Simulation summary

Li2BaBiF6 in Fm-3m was studied in r2SCAN, from the Fermi surface, where its average plasma frequency equals 2.31 eV.
monoclinic Tm11S15 in C2/m was studied in r2SCAN, from the Fermi surface, where its average plasma frequency equals 2.53 eV.
Within r2SCAN, from the Fermi surface, hexagonal ZrTi3 in P6/mmm is found to have an average plasma frequency of 2.08 eV.
rhombohedral PdTe3 in R-3m was studied in r2SCAN+rVV10, from the Fermi surface, where its average plasma frequency equals 7.55 eV.
tetragonal Rh4Pd4Ge in I4/mmm was studied in r2SCAN, from the Fermi surface, where its average plasma frequency equals 4.62 eV.
Within r2SCAN, from the Fermi surface, tetragonal Ca5Sn2Ge2Te3 in P4/mmm is found to have an average plasma frequency of 2.90 eV.
Ir2Si in Fm-3m was studied in r2SCAN, from the Fermi surface, where its average plasma frequency equals 9.12 eV.
Within PBEsol, from the Fermi surface, tetragonal Pb5InTe4 in I4/mmm is found to have an average plasma frequency of 4.35 eV.
Ti3Pd2CuO in Fd-3m was studied in r2SCAN, from the Fermi surface, where its average plasma frequency equals 2.33 eV.
Within r2SCAN, from the Fermi surface, CuZnSi in P63/mmc is found to have an average plasma frequency of 8.71 eV.
tetragonal YMg2 in I4/mmm was studied in r2SCAN, from the Fermi surface, where its average plasma frequency equals 4.85 eV.
L10 CuAu in P4/mmm was studied in r2SCAN+rVV10, from the Fermi surface, where its average plasma frequency equals 8.81 eV.
monoclinic Pt5Si3 in C2/m was studied in r2SCAN, from the Fermi surface, where its average plasma frequency equals 3.76 eV.
rhombohedral Sn2Sb in R-3m was studied in r2SCAN+rVV10, from the Fermi surface, where its average plasma frequency equals 1.37 eV.
tetragonal BaNb4O6 in P4/mmm was studied in r2SCAN, from the Fermi surface, where its average plasma frequency equals 3.22 eV.
tetragonal Zn19Ta14Te18S4 in P-4m2 was studied in r2SCAN, from the Fermi surface, where its average plasma frequency equals 1.70 eV.
orthorhombic Bi2O3F in Amm2 was studied in r2SCAN+rVV10, from the Fermi surface, where its average plasma frequency equals 2.40 eV.
Within r2SCAN, from the Fermi surface, YTe3Se in P4/nmm is found to have an average plasma frequency of 6.96 eV.
Within r2SCAN+rVV10, from the Fermi surface, trigonal HgSiN in P-3m1 is found to have an average plasma frequency of 4.60 eV.
SbI2 in Fd-3m was studied in r2SCAN+rVV10, from the Fermi surface, where its average plasma frequency equals 1.89 eV.
Within r2SCAN+rVV10, from the Fermi surface, Cu3Se4 in P-3m1 is found to have an average plasma frequency of 3.52 eV.
monoclinic Nb3O5F4 in C2/m was studied in r2SCAN+rVV10, from the Fermi surface, where its average plasma frequency equals 2.96 eV.
Within r2SCAN, from the Fermi surface, Sc4Zr5 in P-6m2 is found to have an average plasma frequency of 2.28 eV.
tetragonal PbCuOSe in P4/nmm was studied in r2SCAN, from the Fermi surface, where its average plasma frequency equals 2.93 eV.
Within r2SCAN, from the Fermi surface, Pt2Ag4Ga in I4/mmm is found to have an average plasma frequency of 7.43 eV.
Within r2SCAN, from the Fermi surface, cubic CsBiO3 in Pm-3m is found to have an average plasma frequency of 2.32 eV.
tetragonal RbKBi2O6 in P4/mmm was studied in r2SCAN, from the Fermi surface, where its average plasma frequency equals 2.50 eV.
Fe2GaAs2 in Pm was studied in r2SCAN, from the Fermi surface, where its average plasma frequency equals 1.82 eV.
orthorhombic LiNdTe5Se in Pmmn was studied in r2SCAN, from the Fermi surface, where its average plasma frequency equals 7.14 eV.
Within r2SCAN, from the Fermi surface, cubic Li2CuGe in F-43m is found to have an average plasma frequency of 7.00 eV.
cubic KBaNb2O6 in Fm-3m was studied in r2SCAN, from the Fermi surface, where its average plasma frequency equals 3.83 eV.
rhombohedral Cu3Sn4 in R-3m was studied in r2SCAN, from the Fermi surface, where its average plasma frequency equals 7.32 eV.